Crystal & System & Functional & Remark & BE(Hf 4f7/2) relative to E_vac of the surface prior to adsorption (single-line experimental calibration) [eV] \\
\hline
aminated m-HfO2(001) (3.8 μ-NH2 nm⁻², 3.8 μ-OH nm⁻²) & surface Hf atom (bonded to 5 O and N, and to O of the adsorbate; 1.1 Å below the adsorbate-free surface's top heavy atom) beside intact adsorbed hexafluoroacetylacetone (enol), adsorbate coverage of 0.95 per nm² & r2SCAN ΔSCF on r2SCAN+rVV10 geometries & its lab check passed, but had no case like this; the surface is metastable, as it has a lower form; its calibration, in a metal, may not carry over; at best metastable, as a reacted form is lower; a bond of the surface opens; less sure for a transition metal in a compound & 20.69 \\